Calculated properties

When lead at the silicon position in α-quartz SiO2 in P3221 (charge +1, spin 1/2, about C1 symmetry) is calculated with HSE06 (remark: HSE06, which gave the structure, may spread the hole too far), the net unpaired spin on all oxygen atoms combined is 1.02 electrons, the net unpaired spin on all lead atoms combined is -0.01 electrons and the net unpaired spin on all silicon atoms combined is -0.02 electrons.
When an ordered monolayer of the phosphonic acid C12H27O3P (R-PO(OH)2 → RPO3H* + ½ H2, R = dodecyl) on bare Rh(111) (3.22 molecules per nm², 1 per cell) is calculated with optB88-vdW on rev-vdW-DF2 geometries (remark: not checked against measurements; noisy by about 0.05 eV), the bare-substrate work function is 5.47 eV.
We ran r2SCAN+rVV10 on the reaction acetone → C3H5O* + H* (by C-H scission, on the surface's metal atoms) on bare (100) face of TiN (1.16 nm² cell) and found that its C–H separation at the saddle point for the bond that breaks is 1.62 angstrom, its TS imaginary frequency (lower bound) is 905 1/cm and its ZPE(TS) − ZPE(separated reactants) is -0.16 eV.
We ran r²SCAN on a free-standing (100) slab, 0.73 nm thick, of cubic RuSi in Pm-3m (5 atomic layers, both faces Si-terminated) (remark: this method missed its lab check on elements' work functions; magnetic here, unlike the bulk, perhaps spuriously) and found that its work function is 5.08 eV.
When titanium at the hafnium position adjacent to an oxygen-site vacancy in m-HfO2 (charge 0, spin 1, on the O site with 3 Hf at a mean 2.08 Å, about C1 symmetry, nucleus: O with 3 Hf at 2.05 to 2.10 Å, 3.65 Å from the atom with the most spin) is calculated with HSE06, the site-projected net spin of p character (PAW sphere) is 0.010 electrons.
We ran HSE06 on monoclinic (P21/c) HfO2 with Mn on 6.25% of the cation sites and compensating vacancies on 3.12% of the O sites (stress-free, one quasi-random Hf30Mn2O62 cell) (remark: not checked against measurements) and found that its shortest pseudocubic lattice parameter is 5.135 angstrom, its intermediate pseudo-cubic cell parameter is 5.156 angstrom and its longest edge of the pseudocubic cell is 5.304 angstrom.
When O_i in a-In-Ga-Zn-O (In:Ga:Zn = 4:1:1) (at a site where it rests at charge 0 as a peroxide ion, with O bonded to In at 2.12 Å, Ga at 2.18 Å, and O bonded to Zn at 1.97 Å, In at 2.12 Å, Fermi level at the conduction band minimum, against ½O2) is calculated with DD-PBE0 (remark: a learned potential made the glass; not checked against measurements, and a related check on crystals missed; one site in one model; includes a lasting rearrangement of the glass), the defect formation energy E^f[X^q] for q = 0 is 0.99 eV and the defect formation energy E^f[X^q] for q = -2 is -1.88 eV.
When layered hexagonal phase of GaN with a neodymium cation fraction of 16.7%, constrained to stay flat (stress-free, one quasi-random Ga40Nd8N48 cell) is calculated with r2SCAN+rVV10 (remark: not checked against measurements), the cell length a is 3.430 angstrom and the unit-cell dimension along the c axis is 4.927 angstrom.
When the reaction Cl* + H* → HCl(g) (recombinative desorption) at two bonded surface atoms (Si-Cl and Ge-H) on otherwise H-passivated Si(110) surface (1.25 nm² cell) is calculated with HSE06-D3(BJ)//r2SCAN+rVV10 (remark: not checked against measurements), the energy of reaction to the separated products is 2.66 eV, the reaction energy with products still adsorbed is 2.33 eV and the desorption energy of the gaseous product is 0.33 eV.
We ran r2SCAN + T-matrix and Boltzmann transport on Sb on Al's site in alpha-Al2O3 in R-3c (charge -2, Sb relaxed off the site, no free-carrier scattering, averaged over directions) (remark: this method missed its lab check on dopants that give free carriers; the defect's scattering is probably a little low; may not be converged in the phonon mesh; the change in the bonds probably reaches beyond the atoms calculated) and found that its defect concentration at which κ_latt(300 K) is 10% below its defect-free value is 1.1e+19 per cm³ and its defect concentration at which κ_latt(300 K) is 50% below its defect-free value is 1.7e+20 per cm³.
When the gas-phase reaction IrF5 + NH3 → IrF4(NH2) + HF is calculated with r2SCAN-D4//PBE0-D3(BJ) (remark: not checked against measurements; the saddle lies below the separated products; the reactants first form a complex; the products need a change of spin; the barrier from the reactants' complex may be much higher), the ΔH‡ (298 K), one step, relative to separated reactants is -117.9 kJ mol⁻¹.
We ran r2SCAN-D4//ωB97X-D3(BJ) on electron-impact ion-pair formation from gas-phase MnO(OH)2 giving Mn(OH)2⁺ and O⁻ (remark: not checked against measurements) and found that its thermochemical threshold Eth(0 K) is 11.28 eV.